CaCu$_{4}$Zn$_{4}$(101) slab [I4/m, No. 87], 7.6 Å thin film by rMS-RPBEl (remark: doubtful) -> density of states within about 0.2 eV of the Fermi level 0.417 states/eV per atom
La$_{2}$NiGa$_{6}$(111) slab [Fm$\bar{3}$m, No. 225], 5.1 Å thin film by DFT (r2SCAN) -> density of states within about 0.2 eV of the Fermi level 0.653 states/eV per atom
ordered Zr$_{0.75}$Ti$_{0.25}$N(100) slab [I4/mmm, No. 139], 11.2 Å thin film by optB88-vdW -> density of states within about 0.2 eV of the Fermi level 0.391 states/eV per atom
ordered InP$_{0.5}$As$_{0.5}$(11$\bar{2}$0) slab [P$\bar{6}$m2, No. 187], 7.7 Å thin film by DFT (r2SCAN) (remark: doubtful) -> density of states within about 0.2 eV of the Fermi level 0.411 states/eV per atom
Ir$_{2}$Pt(010) slab [Cmcm, No. 63], 11.6 Å thin film by DFT (PBEsol) -> density of states within about 0.2 eV of the Fermi level 1.094 states/eV per atom
LuPb$_{2}$(101) slab [I4/mmm, No. 139], 7.3 Å thin film by MS-B86bl -> density of states within about 0.2 eV of the Fermi level 0.837 states/eV per atom
RuNi$_{4}$Ga$_{5}$(110) slab [P4/mmm, No. 123], 4.2 Å thin film by DFT (PBEsol) -> density of states within about 0.2 eV of the Fermi level 0.784 states/eV per atom
Fe$_{2}$Pd$_{8}$Au(001) slab [C2/m, No. 12], 11.8 Å thin film by DFT (PBEsol) -> density of states within about 0.2 eV of the Fermi level 0.771 states/eV per atom, spin polarisation near the Fermi level -44.59 %, largest spin moment on one atom 3.391 μB
HfTiNbPd [P4mm] by DFT (PBEsol) -> density of states within about 0.2 eV of the Fermi level 0.836 states/eV per atom, mean Fermi velocity 3.887 10⁵ m/s, shear modulus (Hill average) 52.29 GPa, Young's modulus (Hill average) 141.0 GPa, elastic constant C11 200.8 GPa, elastic constant C12 148.7 GPa
UAu$_{2}$Al$_{2}$(110) slab [Cmme, No. 67], 4.3 Å thin film by hybrid DFT (HSE06) (remark: not the ground state) -> density of states within about 0.2 eV of the Fermi level 0.525 states/eV per atom, spin polarisation near the Fermi level -1.57 %
Rh$_{2}$AgGa$_{2}$(100) slab [P4/mbm, No. 127], 7.1 Å thin film by DFT (r2SCAN) -> density of states within about 0.2 eV of the Fermi level 0.493 states/eV per atom
Sc2SbTe [R-3m] by DFT (PBEsol) -> density of states within about 0.2 eV of the Fermi level 0.507 states/eV per atom, mean Fermi velocity 5.007 10⁵ m/s, shear modulus (Hill average) 38.62 GPa, Young's modulus (Hill average) 97.82 GPa, elastic constant C11 119.2 GPa, elastic constant C12 37.83 GPa
AlB2-type YB$_{2}$(10$\bar{1}$1) slab, 11.4 Å thin film by DFT (PBEsol) -> density of states within about 0.2 eV of the Fermi level 0.378 states/eV per atom
CuInSn$_{2}$(110) slab [P4/mmm, No. 123], 11.3 Å thin film by DFT (PBEsol) -> density of states within about 0.2 eV of the Fermi level 0.496 states/eV per atom
Mg$_{2}$Ru$_{2}$Sn(100) slab [P4/mbm, No. 127], 6.6 Å thin film by rev-vdW-DF2 -> density of states within about 0.2 eV of the Fermi level 1.000 states/eV per atom
IrBi2 [C2/m], (001) surface, 11.4 Å film by hybrid DFT (HSE06) -> density of states within about 0.2 eV of the Fermi level 0.392 states/eV per atom